Calculated properties

According to LDA, the point defect Ge_Sn (q = 0) in SnGeSe4 (space group P-3m1) (simulation box of 36 atoms) has a DOS within ~0.4 eV of E_F of 0.284 states/eV per atom.
At the revTPSS level, Ni substituting for Ir in IrAl3 (space group Pm-3m) (1 in 8) shows a DOS within ~0.4 eV of E_F of 0.294 states/eV per atom.
At the LAK level, RuSi (space group P-6m2) shows a DOS within ~0.4 eV of E_F of 0.535 states/eV per atom.
At the r2SCAN level, the point defect Va_Ta (q = 0) (11-fold site) in Ta5Ge3 (space group Fmmm) (simulation box of 32 atoms) shows a DOS within ~0.4 eV of E_F of 0.325 states/eV per atom.
At the PBEsol level, the point defect Au_Hg (next to 3 S and 1 Te) in Hg2STe (space group R3m) (1 out of 14) shows a DOS within ~0.4 eV of E_F of 0.158 states/eV per atom.
According to GFN1-xTB (tight binding), P substituting for Si (next to 2 C) in CSi3 (space group P-4m2) (1 in 24) has a DOS within ~0.4 eV of E_F of 0.120 states/eV per atom.
According to TPSS, Al3Ge (space group P63/mmc) has a DOS within ~0.4 eV of E_F of 0.442 states/eV per atom.
According to revPBE, the point defect In_Zn in Zn2CaSb2 (space group P-3m1) (1 out of 12) has a DOS within ~0.4 eV of E_F of 0.131 states/eV per atom.